Relaxed structures from a DFT study of SiH2Cl2 adsorbed on AlN(10-10), with one OH on each top Al and one H on each top N

They can include metastable forms and reference structures, such as a clean host or a free molecule. Learned potentials proposed many of the starting structures, and made any amorphous part.

A slab (Al48Cl2H26N48O12Si), relaxed in r2SCAN+rVV10 with the first 66 atoms held:
137
Lattice="10.556 0 0 -4.6852 8.7729 0 0 0 34" pbc="T T F"
H 3.759 1.331 5
H 6.495 2.793 5.001
H -1.322 4.256 5
H 1.415 5.717 5.001
H 4.154 7.18 5
H -3.665 8.642 5.001
O 1.744 0.235 5.521
O 4.482 1.697 5.521
O 7.219 3.159 5.521
O -0.599 4.622 5.521
O 2.139 6.083 5.521
O 4.877 7.546 5.521
H 8.129 1.276 6.295
H 0.311 2.738 6.295
H 3.049 4.2 6.295
H 5.787 5.662 6.295
H -2.032 7.125 6.295
H 0.706 8.587 6.295
Al 1.382 0.71 7.15
N 8.305 0.917 7.241
Al 4.12 2.172 7.15
N 0.487 2.38 7.241
Al 6.857 3.634 7.15
N 3.225 3.842 7.241
Al -0.961 5.096 7.15
N 5.963 5.304 7.241
Al 1.777 6.558 7.15
N -1.856 6.766 7.241
Al 4.515 8.021 7.15
N 0.882 8.228 7.241
Al 6.636 0.75 8.088
N 3.014 0.944 8.072
Al -1.182 2.212 8.088
N 5.751 2.406 8.072
Al 1.556 3.675 8.088
N 8.489 3.868 8.072
Al 4.293 5.137 8.088
N 0.671 5.33 8.072
Al -3.525 6.599 8.088
N 3.409 6.792 8.072
Al -0.787 8.061 8.088
N -4.409 8.254 8.072
N 6.924 0.212 9.869
Al 2.738 1.462 9.861
N -0.894 1.675 9.868
Al 5.475 2.924 9.861
N 1.844 3.137 9.868
Al -2.343 4.386 9.861
N 4.582 4.599 9.869
Al 0.395 5.848 9.861
N -3.237 6.061 9.869
Al 3.133 7.31 9.861
N -0.499 7.523 9.869
Al -4.685 8.772 9.861
Al 5.278 0.001 10.768
N 1.645 0.212 10.762
Al 8.015 1.463 10.768
N 4.383 1.675 10.762
Al 0.197 2.925 10.768
N 7.121 3.137 10.762
Al 2.935 4.387 10.768
N -0.697 4.599 10.762
Al 5.673 5.849 10.768
N 2.041 6.061 10.762
Al -2.145 7.311 10.768
N 4.778 7.523 10.762
Al 1.372 0.73 12.555
N 8.293 0.943 12.554
Al 4.103 2.191 12.554
N 0.479 2.406 12.553
Al 6.844 3.656 12.551
N 3.208 3.866 12.556
Al -0.972 5.12 12.554
N 5.947 5.328 12.552
Al 1.763 6.579 12.555
N -1.862 6.796 12.563
Al 4.502 8.042 12.551
N 0.865 8.251 12.562
Al 6.646 0.732 13.444
Al -1.165 2.194 13.446
N 5.751 2.404 13.448
N -2.061 3.864 13.445
Al 7.038 6.581 13.447
N 3.018 0.937 13.462
Al 1.563 3.656 13.461
Al 4.301 5.116 13.454
N 0.67 5.337 13.468
N 3.409 6.793 13.451
Al -0.773 8.037 13.481
N 6.145 8.256 13.451
Al -0.005 0.013 15.238
N 6.928 0.214 15.232
Al 2.722 1.481 15.243
N -0.887 1.673 15.231
Al 5.459 2.953 15.227
N 1.833 3.13 15.239
Al -2.35 4.416 15.221
N 4.57 4.595 15.235
N 7.314 6.059 15.215
Al 3.13 7.322 15.232
Al 0.393 5.861 15.261
N -0.487 7.527 15.307
N 1.66 0.182 16.082
Al 8.035 1.471 16.096
N 4.398 1.66 16.083
N 7.138 3.117 16.058
N -0.686 4.571 16.088
N 2.065 6.038 16.09
N 4.798 7.489 16.081
Al 5.297 0.02 16.153
Al 0.208 2.898 16.179
Al 2.941 4.35 16.168
Al 5.685 5.809 16.162
Al -2.168 7.273 16.181
H 1.48 0.522 17.036
H 4.185 1.984 17.037
H 6.926 3.474 17
H -0.899 4.902 17.037
H 4.609 7.77 17.049
H 1.991 6.291 17.085
O 8.109 0.855 17.737
O 0.3 2.267 17.786
O 3.024 3.708 17.76
O 5.884 5.18 17.755
O -2.113 6.572 17.761
O 1.243 8.536 17.833
H 6.929 0.169 17.922
H 6.602 5.58 18.261
H 8.732 1.137 18.414
H 1.004 2.6 18.354
H 3.479 4.177 18.465
H -1.905 7.167 18.495
Cl 3.515 0.379 19.188
H 0.002 6.688 19.387
Cl 2.718 6.753 19.412
Si 0.783 7.929 19.369
H 1.181 8.739 20.523

A slab (Al48Cl2H26N48O12Si), relaxed in r2SCAN+rVV10 with the first 66 atoms held:
137
Lattice="10.556 0 0 -4.6852 8.7729 0 0 0 34" pbc="T T F"
H 3.759 1.331 5
H 6.495 2.793 5.001
H -1.322 4.256 5
H 1.415 5.717 5.001
H 4.154 7.18 5
H -3.665 8.642 5.001
O 1.744 0.235 5.521
O 4.482 1.697 5.521
O 7.219 3.159 5.521
O -0.599 4.622 5.521
O 2.139 6.083 5.521
O 4.877 7.546 5.521
H 8.129 1.276 6.295
H 0.311 2.738 6.295
H 3.049 4.2 6.295
H 5.787 5.662 6.295
H -2.032 7.125 6.295
H 0.706 8.587 6.295
Al 1.382 0.71 7.15
N 8.305 0.917 7.241
Al 4.12 2.172 7.15
N 0.487 2.38 7.241
Al 6.857 3.634 7.15
N 3.225 3.842 7.241
Al -0.961 5.096 7.15
N 5.963 5.304 7.241
Al 1.777 6.558 7.15
N -1.856 6.766 7.241
Al 4.515 8.021 7.15
N 0.882 8.228 7.241
Al 6.636 0.75 8.088
N 3.014 0.944 8.072
Al -1.182 2.212 8.088
N 5.751 2.406 8.072
Al 1.556 3.675 8.088
N 8.489 3.868 8.072
Al 4.293 5.137 8.088
N 0.671 5.33 8.072
Al -3.525 6.599 8.088
N 3.409 6.792 8.072
Al -0.787 8.061 8.088
N -4.409 8.254 8.072
N 6.924 0.212 9.869
Al 2.738 1.462 9.861
N -0.894 1.675 9.868
Al 5.475 2.924 9.861
N 1.844 3.137 9.868
Al -2.343 4.386 9.861
N 4.582 4.599 9.869
Al 0.395 5.848 9.861
N -3.237 6.061 9.869
Al 3.133 7.31 9.861
N -0.499 7.523 9.869
Al -4.685 8.772 9.861
Al 5.278 0.001 10.768
N 1.645 0.212 10.762
Al 8.015 1.463 10.768
N 4.383 1.675 10.762
Al 0.197 2.925 10.768
N 7.121 3.137 10.762
Al 2.935 4.387 10.768
N -0.697 4.599 10.762
Al 5.673 5.849 10.768
N 2.041 6.061 10.762
Al -2.145 7.311 10.768
N 4.778 7.523 10.762
Al 1.373 0.732 12.553
N 8.294 0.944 12.553
Al 4.104 2.191 12.555
N 0.478 2.407 12.554
Al 6.845 3.657 12.553
N 3.209 3.865 12.555
Al -0.974 5.119 12.556
N 5.948 5.328 12.551
Al 1.763 6.578 12.554
N -1.863 6.795 12.563
Al 4.501 8.041 12.55
N 0.865 8.251 12.563
Al 6.648 0.731 13.441
Al -1.167 2.197 13.447
Al 7.038 6.58 13.447
N -4.41 8.256 13.444
N 3.018 0.938 13.462
N 5.753 2.404 13.452
Al 1.564 3.658 13.461
N -2.065 3.867 13.455
Al 4.303 5.114 13.454
N 0.669 5.337 13.463
N 3.41 6.79 13.451
Al -0.775 8.036 13.48
Al -0.003 0.016 15.225
N 6.935 0.211 15.226
Al 2.723 1.488 15.243
N -0.89 1.672 15.232
Al 5.46 2.948 15.233
N 1.837 3.136 15.241
Al -2.355 4.421 15.237
N 4.575 4.595 15.235
N 7.311 6.065 15.219
Al 3.131 7.318 15.233
Al 0.395 5.858 15.257
N -0.489 7.522 15.304
Al 5.308 0.008 16.138
N 1.656 0.194 16.073
Al 8.035 1.466 16.097
N 4.4 1.645 16.085
N 7.137 3.114 16.079
N -0.685 4.571 16.08
N 2.067 6.038 16.09
N 4.8 7.498 16.072
Al 0.208 2.9 16.172
Al 2.946 4.355 16.174
Al 5.684 5.816 16.16
Al -2.169 7.282 16.188
H 1.456 0.521 17.026
H 4.218 2.011 17.032
H 6.917 3.452 17.026
H 4.635 7.8 17.036
H -0.819 4.873 17.053
H 1.863 6.265 17.074
O 8.1 0.797 17.74
O 0.284 2.285 17.783
O 3.087 3.699 17.755
O 5.853 5.228 17.771
O -2.217 6.754 17.814
O 1.224 8.542 17.822
H 6.922 0.259 17.902
H 6.561 5.639 18.282
H 0.884 2.716 18.403
H 3.721 4.022 18.401
H -1.462 6.576 18.395
H 8.507 1.266 18.476
Cl 0.494 6.056 19.07
Si 0.577 8.486 19.399
H -0.885 8.428 19.482
Cl 5.414 1.887 19.63
H 1.543 8.165 20.451

A slab (Al48Cl2H26N48O12Si), relaxed in r2SCAN+rVV10 with the first 66 atoms held:
137
Lattice="10.556 0 0 -4.6852 8.7729 0 0 0 34" pbc="T T F"
H 3.759 1.331 5
H 6.495 2.793 5.001
H -1.322 4.256 5
H 1.415 5.717 5.001
H 4.154 7.18 5
H -3.665 8.642 5.001
O 1.744 0.235 5.521
O 4.482 1.697 5.521
O 7.219 3.159 5.521
O -0.599 4.622 5.521
O 2.139 6.083 5.521
O 4.877 7.546 5.521
H 8.129 1.276 6.295
H 0.311 2.738 6.295
H 3.049 4.2 6.295
H 5.787 5.662 6.295
H -2.032 7.125 6.295
H 0.706 8.587 6.295
Al 1.382 0.71 7.15
N 8.305 0.917 7.241
Al 4.12 2.172 7.15
N 0.487 2.38 7.241
Al 6.857 3.634 7.15
N 3.225 3.842 7.241
Al -0.961 5.096 7.15
N 5.963 5.304 7.241
Al 1.777 6.558 7.15
N -1.856 6.766 7.241
Al 4.515 8.021 7.15
N 0.882 8.228 7.241
Al 6.636 0.75 8.088
N 3.014 0.944 8.072
Al -1.182 2.212 8.088
N 5.751 2.406 8.072
Al 1.556 3.675 8.088
N 8.489 3.868 8.072
Al 4.293 5.137 8.088
N 0.671 5.33 8.072
Al -3.525 6.599 8.088
N 3.409 6.792 8.072
Al -0.787 8.061 8.088
N -4.409 8.254 8.072
N 6.924 0.212 9.869
Al 2.738 1.462 9.861
N -0.894 1.675 9.868
Al 5.475 2.924 9.861
N 1.844 3.137 9.868
Al -2.343 4.386 9.861
N 4.582 4.599 9.869
Al 0.395 5.848 9.861
N -3.237 6.061 9.869
Al 3.133 7.31 9.861
N -0.499 7.523 9.869
Al -4.685 8.772 9.861
Al 5.278 0.001 10.768
N 1.645 0.212 10.762
Al 8.015 1.463 10.768
N 4.383 1.675 10.762
Al 0.197 2.925 10.768
N 7.121 3.137 10.762
Al 2.935 4.387 10.768
N -0.697 4.599 10.762
Al 5.673 5.849 10.768
N 2.041 6.061 10.762
Al -2.145 7.311 10.768
N 4.778 7.523 10.762
Al 1.368 0.731 12.551
N 8.292 0.944 12.558
Al 4.106 2.194 12.552
N 0.475 2.406 12.557
Al 6.844 3.656 12.552
N 3.213 3.869 12.558
Al -0.973 5.119 12.551
N 5.95 5.33 12.558
Al 1.764 6.58 12.553
N -1.868 6.792 12.557
Al 4.501 8.042 12.552
N 0.87 8.254 12.557
N -2.064 3.868 13.448
Al 6.646 0.731 13.46
N 3.014 0.943 13.45
Al -1.171 2.193 13.458
N 5.752 2.406 13.451
Al 1.566 3.656 13.458
Al 4.304 5.118 13.46
N 0.672 5.33 13.453
Al -3.514 6.58 13.458
N 3.409 6.792 13.454
Al -0.776 8.042 13.458
N 6.147 8.254 13.451
Al -0.011 0.019 15.231
N 6.921 0.213 15.249
Al 2.725 1.482 15.229
N -0.893 1.675 15.245
Al 5.465 2.945 15.23
N 1.844 3.139 15.246
Al -2.35 4.409 15.225
Al 0.383 5.87 15.234
N -3.238 6.061 15.245
Al 3.122 7.332 15.234
N -0.5 7.524 15.246
N 4.581 4.6 15.25
N 1.66 0.188 16.075
N 4.395 1.651 16.076
N 7.14 3.114 16.065
N -0.682 4.573 16.08
N 2.054 6.038 16.08
N 4.793 7.498 16.08
Al 8.027 1.44 16.166
Al 0.207 2.901 16.169
Al 2.942 4.366 16.167
Al 5.684 5.827 16.171
Al -2.137 7.29 16.166
Al 0.6 8.75 16.172
H 1.459 0.535 17.021
H 4.193 1.995 17.021
H 6.96 3.465 17.012
H -0.89 4.913 17.027
H 1.852 6.382 17.026
H 4.595 7.845 17.026
O 8.214 0.874 17.795
O 0.41 2.324 17.791
O 3.136 3.814 17.803
O 5.895 5.285 17.812
O -1.965 6.722 17.795
O 0.762 8.173 17.798
H 8.914 1.278 18.321
H 1.097 2.733 18.328
H 3.805 4.261 18.333
H 6.638 5.688 18.281
H -1.265 7.115 18.329
H 1.436 8.56 18.367
H 5.779 2.453 18.527
Cl 8.129 3.682 19.694
Si 6.266 2.848 19.855
H 5.377 3.805 20.534
Cl 6.375 1.15 20.988
